DFT results

ThRuSi3 (I4mm), (213) surface; r2SCAN meta-GGA; surface energy 1.65 J/m2